Calculated properties

(110) orthorhombic TiSnS4 surface (Imma), 5.1 Å film
functional: GGA-PBE
surface formation energy: 0.2 J/m^2

LaAu (Cmcm), Y substituting for La, under -0.5% of biaxial strain in the (001) plane, 25% Y
functional: LDA (VWN)
DOS within ~0.4 eV of E_F: 0.818 states/eV per atom

(010) orthorhombic Ta2O5 surface (Cmmm), 19.5 Å film
functional: HSE06@PBE
E_vac − E_CBM: 4.0 eV
measured: Ta2O5 (phase not stated): electron affinity = 3.3 eV

monoclinic Hf2TaNbC4 (C2/m), neutral C-site vacancy (site 4 of 4), 32-atom cell, from the pure elements
functional: GGA-PBE
remark: doubtful: it relaxed to a cell whose proportions differ from the given one's by over 8%
formation energy: 1.1 eV

W4S3O5, neutral O-site vacancy (site 3 of 4) in a sheet, 36-atom cell
functional: GGA-PBEsol
remark: doubtful
IP: 5.2 eV

InAlN2 (Cm), neutral N vacancy (site 1 of 6), 36-atom cell
functional: GGA-PBEsol
computed width of the largest electronic gap close to E_F: 1.800 eV
computed HOMO-LUMO energy gap ΔE_HL: 0.000 eV
measured: Al0.5In0.5N (alloy, wurtzite, P63mc): optical gap = 2.56 eV (film, sputtered on sapphire, degenerate n-type 10^20-10^21 cm-3, Burstein-Moss shifted)

monoclinic Ag2Ga2SeS3 (C2)
functional: GGA-PBEsol
average distance between S and its 4 nearest neighbours: 2.405 Å
average distance between Se and its 4 nearest neighbours: 2.520 Å

(001) orthorhombic WCr2Si6 surface (C222), 12.8 Å film
functional: GGA-PBEsol
remark: doubtful
computed bandgap: 0.0 eV

(11-20) rhombohedral AuGaAl surface (R-3m), 6.4 Å film
functional: GGA-PBEsol
workfunction: 4.6 eV

(100) anti-Ruddlesden-Popper Ca4P2O surface, 8.9 Å film
functional: HSE
computed E_g (direct): 1.326 eV

monoclinic ordered Ga0.2Al0.8As (Cm), substitutional Cd impurity at the Al site (site 4 of 4), 1 in 20
functional: RPBE
computed width of the largest electronic gap close to E_F: 1.446 eV
computed HOMO-LUMO energy gap ΔE_HL: 0.000 eV

(0001) corundum-type In2O3 surface, 19.3 Å film
functional: GGA-PBE
E_vac − E_CBM: 5.1 eV
measured: In2O3 (Ia-3): electron affinity = 4.5 eV

Nb3Br8 (R-3m), sheet, 3 layers
functional: PBE+D3(BJ)
cleavage energy E_cl: 0.4 J/m^2

monoclinic SnPtS4 (P2/m), sheet, 3 layers
functional: LDA
IP: 6.2 eV

trigonal ordered Sn0.2Si0.8C (P3m1), neutral C-site vacancy (site 4 of 5), 30-atom cell
functional: GGA-PBE
mean outward relaxation of the nearest neighbours around the defect: -0.015 Å
largest host-atom relaxation distance: 0.181 Å

monoclinic InB2Al3P6 (Cm)
functional: GGA-PBEsol
computed bandgap: 0.3 eV

tetragonal ordered InP0.5As0.5 (P-4m2), neutral P-site vacancy, 32-atom cell, from the pure elements
functional: PET-OMat-S (machine-learned potential)
formation energy: 2.1 eV

tetragonal HfZrGe2O8 (I-4)
functional: GGA-PBE
bulk modulus K: 206 GPa

1T-NiTe2 (P-3m1), Pb substituting for Ni, 1 in 9
functional: GGA-PBEsol
DOS within ~0.4 eV of E_F: 0.576 states/eV per atom

InGa2As3 (Cmc21), (010) surface, 10.6 Å film
functional: r²SCAN
E_vac − E_CBM: 3.9 eV

Y2ScAlN4 (R3m), neutral Sc vacancy (site 2 of 2), 48-atom cell
functional: GGA-PBE
remark: doubtful
total magnetic moment per cell: 0.344 Bohr magnetons
largest on-site spin moment: 0.042 Bohr magnetons

triclinic Li8Se3SO16 (P1)
functional: SevenNet-0 (machine-learned potential)
bulk modulus K: 35 GPa

(010) orthorhombic Al3P2As surface (Imm2), 11.7 Å film
functional: TPSS
E_vac − E_CBM: 4.5 eV

(11-20) hexagonal LaCu2 surface (P6/mmm), 6.4 Å film
functional: GGA-PBE
surface formation energy: 1.3 J/m^2